Simulation summary

Task: estimate the r2SCAN result for Ir3CuAl4 in P4/mmm, tetragonal.
Answer: density ρ 11.69 g/cm³, average nearest-neighbor distance ⟨dNN⟩ 2.580 Å, a 2.971 Å, c-axis length 12.04 Å and mean distance d_avg of the 8 nearest atoms from the Ir site 2.593 Å

Task: estimate the PBEsol result for SnC in P3m1 (+1.6% biaxial strain in the (0001) plane) (remark: doubtful).
Answer: average electronic part of the relative permittivity 10.57 and n∞ (orientational average) 3.251

Q: What does PBEsol give for Mg3ZnGe8 in R-3m, rhombohedral?
A: The average DOS within approximately ±0.4 eV of the Fermi level is 0.258 states/eV per atom, the VRH shear modulus G is 25.36 GPa, the modulus of elasticity (Hill average) is 66.16 GPa, the elastic stiffness coefficient c11 is 103.0 GPa, the elastic stiffness coefficient c12 is 36.10 GPa and the elastic stiffness coefficient c13 is 36.83 GPa.

Q: What does r2SCAN give for TaNbC in P31m, trigonal?
A: The formation enthalpy is -0.64 eV/atom.

Task: estimate the HSE06+D3(BJ) result for SnPtS2Se2 in P-3m1 (+1% biaxial strain in the (0001) plane).
Answer: calculated energy gap 0.42 eV

Q: What does HSE06+D3(BJ) give for AgHSe in Aem2, orthorhombic (+2% (100) biaxial strain) (remark: doubtful: it relaxed to a cell whose proportions differ from the given one's by over 8%)?
A: The min. optical phonon freq. at Γ (imag. as negative) is 43.07 cm-1.

Task: estimate the PET-MAD-S 1.6+D3(BJ) (machine-learned potential) result for CdSnSb2 in I-42d (-1.2% biaxial strain in the (100) plane) (remark: without LO-TO splitting).
Answer: highest phonon wavenumber at q = 0 (without LO–TO splitting) 189 cm-1

Task: estimate the PBEsol result for In2GaN3 in P-3m1 (remark: without LO-TO splitting).
Answer: highest phonon wavenumber at q = 0 (without LO–TO splitting) 558 cm-1

Q: What does PBEsol give for Fe2Al3 in P-3m1, trigonal?
A: The magnetic moment per atom is 0.00 μB/atom.

Q: What does r²SCAN+D3(BJ) give for Mg2Zn3S5 in R3m, rhombohedral (remark: doubtful: it includes the strain energy of another functional's geometry)?
A: The formation enthalpy is -1.29 eV/atom.

Q: What does r2SCAN give for Sc6Co3InGa2 in Cmmm, orthorhombic (remark: doubtful)?
A: The vt (polycrystal) is 3.261 km s⁻¹ and the elastic-constant Debye temperature TD is 411.2 K.

Task: estimate the LDA result for α-ThSi2-type LaSi2 in I41/amd.
Answer: cell volume per atom 20.8 Å³ per atom